DFT results

At the r2SCAN+rVV10 level, AgPd2Te4 in P2/m shows a formation energy per atom of -0.24 eV/atom.